Simulation summary

K2Sn(SeO4)2 (No. 166) was studied in DFT-r2SCAN, where its formation energy equals -1.27 eV/atom.
δ-CsSnI3 was studied in HSE06+D3, where its calculated band gap equals 2.63 eV.
Within DFT-r2SCAN, the (110) surface of Cu2HgSnTeSe3 (Cm) is found to have a surface energy per unit area of 0.34 J/m².
LiAlSe2 (No. 33) was studied in DFT-r2SCAN, where its magnetization M equals 0.00 μ_B/atom.
Mg2RhAg (No. 123) was studied in DFT-r2SCAN, where its density equals 6.61 g/cm^3, its energy above the convex hull of competing phases equals -2 meV per atom, its atomisation energy per atom equals 3.32 eV/atom and its Fermi-level density of states equals 0.30 per eV per atom.
the (410) MgCuAs surface (No. 62) was studied in RPBE (remark: on (410), next to As and Cu), where its E_ads(dissociated H2, adjacent fragments, RPBE) equals 0.64 eV.
Within r²SCAN+rVV10, YIn7Se20 (Cm) is found to have a density of 5.25 g/cm^3, an energy above the convex hull of competing phases of 83 meV per atom and an atomisation energy per atom of 3.28 eV/atom.
Within DFT-r2SCAN, the V_O⁰ defect in Cs2RuO4 (No. 62) is found to have a vacancy-induced Δμ_tot of 0.00 Bohr magnetons.
HgTl2Te (No. 166) was studied in r²SCAN+rVV10, where its magnetization M equals 0.00 μ_B/atom.
Within band alignment (HSE06, as a correction to r²SCAN+rVV10), the (010) surface of Mg2CdSe3 (Cc) (atoms: as cut, against: GaAs) is found to have a ΔEc relative to GaAs (HSE06) of 0.96 eV, a HSE06 hole injection barrier from GaAs of 0.48 eV and a minimum band offset relative to GaAs (HSE06) of 0.48 eV.
Within DFT-HSE06, CdGeO3 ilmenite is found to have a calculated band gap of 3.38 eV.
Within DFT-r2SCAN, CuZn2GaTe4 (No. 121) is found to have a density of 5.76 g/cm^3, an energy above the convex hull of competing phases of 5 meV per atom and an atomisation energy per atom of 2.80 eV/atom.
The (110) surface of LaPtSi2 (Cmcm) was studied in DFT-r2SCAN, where its WF equals 2.93 eV.
CuHg2InSe4 (No. 8) was studied in DFT-HSE06, where its calculated band gap equals 0.24 eV.
the (211) LaGdO2 surface (No. 141) was studied in DFT-r2SCAN, where its WF equals 2.78 eV.
InTa3O9 (No. 15) was studied in DFT-HSE06, where its electron Fermi-surface complexity factor calculated with the HSE06 hybrid functional equals 1.9, its smallest principal electron effective mass (HSE06) equals 1.76 mₑ, its maximum eigenvalue of the electron effective mass tensor at the HSE06 level equals 5.43 mₑ, its minimum vertical separation between the two lowest conduction bands near the CBM (HSE06) equals 0.16 eV, its assured electron Fermi-surface complexity factor Nv*K* at the HSE06 level equals 1 and its assured electron DOS mass mde calculated with the HSE06 hybrid functional equals 2.59 mₑ.
Within HSE06 with spin-orbit coupling where it matters, over all directions, orthorhombic NdGaO3 (remark: without spin-orbit coupling) is found to have a CBM effective mass of 0.46 mₑ.
Within rev-vdW-DF2, NaTbO2 (No. 141) is found to have an average volume per atom of 13.8 Å³/atom.
Within DFT-r2SCAN, Cu15Al4Sn (No. 83) is found to have a bulk modulus K of 147 GPa.
CuCdAlTe3 (No. 20) (carriers: holes) was studied in HSE06 with spin-orbit coupling where it matters, averaged at 300 K, over all directions, where its HSE06 mean hole effective mass mh* equals 0.60 mₑ.
Er5In2Sb2 (No. 64) was studied in r²SCAN+rVV10, where its Wulff shape elongation equals 1.02, its ECS flatness equals 1.232, its fractional area of the dominant set of symmetry-equivalent faces on the Wulff polyhedron equals 26 %, its ⟨γ⟩_Wulff equals 1.19 J/m², its ΔEf (5 nm particle) equals -0.668 eV/atom and its sphericity of the Wulff shape equals 0.94.
Within DFT-r2SCAN, Sc4HfN5 (I4/m) (no spin) is found to have an average volume per atom of 11.4 Å³/atom.
the (100) Hg2SiS4 surface (No. 121) was studied in r²SCAN+rVV10, where its surface energy per unit area equals 0.35 J/m².
Within DFT-r2SCAN, K2MnAs2 (No. 72) is found to have a bulk modulus K of 22 GPa.
the (100) La11LuGa20O48 surface (No. 22) was studied in DFT-r2SCAN (remark: may be polar), where its surface energy per unit area equals 1.39 J/m².
Within DFT-r2SCAN, NiPtGe2 (No. 11) is found to have a mean energy for a set of vacant lattice sites of 0.97 eV.
Within r²SCAN+rVV10, pyrochlore Sm2Ti2O7 is found to have a formation energy of -3.67 eV/atom.
The V_Zn⁰ defect in ZnZr4N3 (No. 194) (under zinc-rich conditions) was studied in DFT-r2SCAN, where its ΔEf equals 2.03 eV.
Within DFT-r2SCAN, TmBiO3 (R3c) (remark: 4f moments left out) is found to have a magnetization M of 0.00 μ_B/atom.
The (001) surface of CoMn2O4 (I41/amd) was studied in r²SCAN+U, where its surface energy per unit area equals 1.01 J/m².
Within DFT-r2SCAN, Cu7Au3 (C2/m) is found to have a r²SCAN ΔE_ads(F) of -0.429 eV.
Within DFT-r2SCAN, Pd32P (No. 221) (without spin polarization) is found to have a formation energy of -0.04 eV/atom.